DFT results

## Si-I, C interstitial (Cᵢ), charge -1, spin 1/2, about Cs symmetry, nucleus: Si with 4 Si at 2.33 to 2.36 Å, 5.49 Å from the atom with the most spin, mean of 2 alike
HSE06 hybrid DFT results
remark: the isotropic part lacks core polarization
principal ²⁹Si hyperfine value (smallest in size): -19.8 MHz
principal ²⁹Si hyperfine value (middle in size): -19.8 MHz
principal ²⁹Si hyperfine value (largest in size): -22.2 MHz